## the reactant complex of the gas-phase protolysis Hf(NH2)F3 + NH3 → Hf(NH2)2F2 + HF, singlet
ωB97M-V//ωB97X-D3(BJ) results
remark: not checked against measurements
enthalpy minus the summed enthalpies of the isolated reactants, all at 298 K: -90.9 kJ mol⁻¹

## α-gallium(III) nitride, substitutional lithium impurity at the gallium site paired with a hydrogen interstitial defect (Li_Ga–H_i), charge +1, spin 1, about Cs symmetry, nucleus: Ga with 4 N at 1.91 to 1.99 Å and 1 Li at 2.59 Å, 1.99 Å from the atom with the most spin, mean of 2 alike
r2SCAN on HSE06 geometries results
remark: the isotropic part lacks core polarization; in a test radical the isotropic part was over 25% off the all-electron value
isotropic hyperfine parameter a(⁶⁹Ga): -49.9 MHz
dipolar hyperfine coupling T(⁶⁹Ga) (A∥ = A_iso + 2T): 0.77 MHz

## reaction N2H4* → 2 NH2* on Ir(111) precovered with 2.5 Me-amd per nm², 1.61 nm² cell, Me-amd: N,N'-dimethylacetamidinate
optB88-vdW//rev-vdW-DF2 results
remark: the same calculation in rev-vdW-DF2 missed its lab check on clean surfaces' barriers; any barrier to entering the layer is left out
energy of the activated complex relative to the reactant in the gas phase: -0.90 eV

## amorphous multicomponent oxide with In, Ga and Zn cations in a mole ratio of 4:1:1, O atom (neighbours Ga at 1.92 Å (which has 5 O), Ga at 1.95 Å (3 O), In at 2.19 Å (6 O), In at 2.28 Å (6 O); 3.08 Å from the defect) at an O vacancy with one H 3.2 Å away (charge -1; as H on metal; the missing O was bonded to 2 In, 1 Ga and 1 Zn; the metals nearest to the vacant site are Ga at 1.5 Å, In at 1.9 Å, In at 2.1 Å, Ga at 3.7 Å and In at 3.8 Å)
r2SCAN ΔSCF results
remark: not checked against measurements; a learned potential made the glass; it may ionize in a larger cell; metals trap two of the electrons, and in HSE06 such forms are almost never as stable as charge +1; includes a lasting rearrangement of the glass; without the cell's charged background, about 0.2 eV higher per unit of positive charge
O 1s XPS binding energy shift vs. the mean over O atoms in the defect-free film: 0.69 eV

## reaction NH3* + I* → NH2* + HI* on the Mo(111) surface
r2SCAN+rVV10//rev-vdW-DF2 results
remark: the same calculation in rev-vdW-DF2 missed its lab check; the barrier may be too low, as DFT didn't follow the whole path; the saddle is mainly another motion than the bond's breaking
activation barrier with respect to the separately adsorbed reactants: 2.66 eV

## SiN(CH3)2* + H* → HN(CH3)2* + Si* on Si-terminated HfSi(210) (axes b < c < a)
RPBE//rev-vdW-DF2 results
activation barrier with respect to the separately adsorbed reactants: 1.49 eV

## adsorbate-free TiN(100), reaction SiCl3* → SiCl2* + Cl* (further dissociation; following Si2Cl6 → SiCl3* + SiCl3*; the grafted Si is bonded to no atom of the surface; SiCl3 = trichlorosilyl), 1.16 nm² surface cell
rev-vdW-DF2//r2SCAN+rVV10 results
remark: not checked against measurements; its electronic state is in doubt
reaction energy (negative = exothermic): 0.08 eV

## Ge(110), with one H on each top Ge atom, after replacing 2.2 H per nm² by Cl, 1.36 nm² cell
r2SCAN+rVV10 results
remark: this method missed its lab check on level shifts
shift of the vacuum level from the unmodified surface, relative to the potential deep in the slab: 0.67 eV

## 4H-carborundum, substitutional aluminum impurity at the silicon site paired with a carbon vacancy (AlSi–VC), on the hexagonal site of Si and the quasi-cubic site of C, magnetic moment 0 μB at charge -1 and 1 μB at charge -2, metastable configuration at charge -1
HSE06 results
remark: the spin is unsure
(-1/-2) charge transition level above the VBM: 3.04 eV
(-1/-2) charge transition level below the CBM: 0.10 eV

## H/Ru(0001) (1 ML, fcc hollow), Si atom (in C8H23N2Si; bonded to 2 H and 2 N, and to 2 Ru of the surface) of reacted SiH2(NEt2)2 (turned into C8H23N2Si (with H from the slab, on Ru)), adsorbed at an areal density of 0.63/nm²
PBEsol ΔSCF on r2SCAN+rVV10 geometries results
remark: not checked against measurements; other products may be lower
core-level Si 2p3/2 binding-energy shift (relative to Si bonded to 2 H and 2 N in gaseous SiH2(NEt2)2, after adding the adsorbate-free surface's work function): 0.02 eV

## amorphous multicomponent oxide with In, Ga and Zn cations in a mole ratio of 2:1:3, Zn atom (bonded to 4 O; 3.68 Å from the defect) at an O vacancy holding one H (charge -1; as H on metal; the missing O was bonded to 2 In and 2 Zn; nearest metals In at 2.2 Å, In at 2.3 Å, Zn at 2.4 Å, Ga at 2.9 Å and Zn at 3.0 Å)
r2SCAN results
remark: such values missed their lab check; a learned potential made the glass; it may ionize in a larger cell; metals trap two of the electrons, and in HSE06 such forms are almost never as stable as charge +1; the sign means little, as η is near 1
QCC C_Q for Zn-67: -12.0 MHz
ηQ: 0.92

## O vacancy with 2 N in place of 2 O beside it near the interface of amorphous HfO2 on amorphous In2O3, 1.0 Å from interface 1 on the amorphous HfO2 side
HSE06 results
remark: one site in one model; one charge is only metastable; the defect moves or rebonds away from this site; includes a wider rearrangement of the stack; this method missed its lab check
Et − Ev (+1/0), a-In2O3: 2.36 eV

## dissociation of adsorbed HfH(NH)F into adsorbed Hf(NH)F and H on the Hf/N-terminated HfN(100) surface
rev-vdW-DF2 results
remark: this method missed its lab check
transition-state energy relative to the adsorbed reactant: 0.85 eV

## first transition state in the aqueous cleavage of the Si-O bond of Si(OH)F2-OH by HF with HCl, 3 further explicit waters, etchant at 1 mol/L, its parts already together, associative path; at this point: Si-F forms and H transfer
ωB97M-V/SMD//B3LYP-D4 results
Si–O(leaving group) Wiberg bond index: 0.73
IAO charge on the central Si atom: 2.04 e
q_IAO(leaving O): -0.87 e
Wiberg index for the partially formed Si-F bond: 0.18

## c-boron nitride, boron antisite on the nitrogen site (BN), total magnetic moment 0 μB for q = +4 and 1 μB for q = +3
DD-r2SCAN results
remark: one charge is never the lowest (negative U); an unsure charge correction
(+4/+3) charge transition level above the VBM: 1.11 eV
(+4/+3) charge transition level below the CBM: 5.57 eV

## cubic Mo3Al (Pm-3n), Si impurity, element-rich limits at μi = μi(pure element) or where a vacancy formation energy reaches zero, other compounds neglected
RPBE on r2SCAN geometries results
remark: the same calculation in r2SCAN missed its lab check; this route is in doubt
activation energy for Mo-vacancy-mediated diffusion at equilibrium under Mo-rich conditions, referenced to the most stable site: 6.74 eV
Al-rich equilibrium activation enthalpy of diffusion via V_Mo, with its most stable site as the zero of energy: 5.20 eV